Calculated properties

Task: estimate the PBEsol result for lithium gallium disulfide (LiGaS$_2$) [I$\bar{4}$2d] (remark: doubtful).
Answer: unit cell dimension c 10.29 angstrom and mean nearest-neighbour (NN) spacing 2.329 angstrom

Q: What does PBEsol give for a substitutional cadmium impurity at the lithium site (10-fold site) in AlAuLi$_2$As$_2$ [R3m] (12.5% Cd) (remark: doubtful)?
A: The unit cell dimension c is 20.77 angstrom.

Task: estimate the PBEsol result for InAl4GaAs6 [P3m1] (remark: doubtful).
Answer: unit cell dimension c 20.02 angstrom

Q: What does PBE give for a substitutional gallium impurity at the silicon site (site 3 of 4) in ordered Hf$_{0.5}$Ti$_{0.5}$Si$_2$ [Amm2] (25% Ga) (remark: doubtful)?
A: The unit cell dimension c is 14.12 angstrom.

Q: What does PBE give for lead zirconate titanate 50/50 (Pb$_2$ZrTiO$_6$) [Pmm2] (remark: doubtful)?
A: The unit cell dimension c is 4.450 angstrom.

Experiment gives RbO3Cl (R3m) a = 6.09, c = 8.13 Å (G0_7 type).
Q: What does PBE give for RbO$_3$Cl [R3m] (remark: doubtful)?
A: The unit cell dimension c is 9.220 angstrom.

Task: estimate the PBE result for Ge substituting for As (next to 3 Bi) in Bi3As5 [R3m] (10% Ge) (remark: doubtful: differences from other cells or methods may come from unequal k-meshes, smearings or other settings).
Answer: unit cell dimension c 11.37 angstrom, ⟨d$_{NN}$⟩ (dopant site, 3-fold coordination) 2.818 angstrom and relative change in volume per atom -0.188 %

Measurements on C (R-3m) find a = 2.46, c = 10.1 Å (graphite, rhombohedral (β)). Measurements on C (pyrolytic carbon) find a density of 2.2 g/cm³ (293 K).
Task: estimate the rev-vdW-DF2 result for 3R graphite (carbon) (remark: doubtful: the pseudopotential, basis or grid may have caused an error).
Answer: unit cell dimension c 9.921 angstrom, calculated density 2.292 g/cm3 and average layer-to-layer distance 3.307 angstrom